DFT results

Cs₂F₆La (#189) was studied in DFT-r2SCAN, where its computed energy gap equals 0.0 eV.
AgBiEu (#194) was studied in DFT-HSE06, where its computed energy gap equals 0.0 eV.